DFT results

1. Ga₃Al₂P₅ in I4̄m2, tetragonal: DFT (PBEsol) V/N 20.2 Å3/atom
2. TiZrGe in P4/nmm, tetragonal: hybrid DFT (HSE06) calculated bandgap 0.00 eV
3. orthorhombic PtGe, under biaxial strain of +1.5% in the (001) plane: DFT (r2SCAN) frequency of the lowest Γ-point optical mode (negative values denote imaginary frequencies) 25.31 1/cm
4. MoRh₆Si in P4/mmm, tetragonal: hybrid DFT (HSE06) ΔE_f -0.45 eV per atom
5. CaMg₂Ni₂ in I4/mmm, tetragonal: MACE-MPA-0 (machine-learned potential) G_VRH 25.65 GPa, VRH-averaged elastic modulus E 66.75 GPa, C11 78.82 GPa, C12 42.08 GPa, C13 43.36 GPa, C33 89.16 GPa
6. C2HgN2Te2 in P21/c: HSE06+D3 V/N 27.1 Å3/atom
7. GaAs in P63/mmc, on the lattice of AlAs: DFT (PBEsol) mean nearest-neighbour distance 2.621 Å, avg. NN distance at the Ga site (6 neighbors) 2.621 Å
8. TiZr₂S₃Se₃ in P3m1, trigonal: r2SCAN+rVV10 (remark: without LO-TO splitting) highest phonon wavenumber at q = 0 (without LO–TO splitting) 341 1/cm
9. Pb₂SiGe₃ in Cm, monoclinic, 4 GPa: DFT (PBEsol) V/N 25.8 Å3/atom
10. SnGeO4 in I-4m2, at 20 GPa: DFT (PBEsol) V/N 11.0 Å3/atom
11. Co3NiSi8 in Pm-3m, +1.5% biaxial strain in the (110) plane: optB88-vdW V/N 13.2 Å3/atom
12. W₃MoS₄O₄ in Pm, monoclinic: DFT (LDA) V/N 14.1 Å3/atom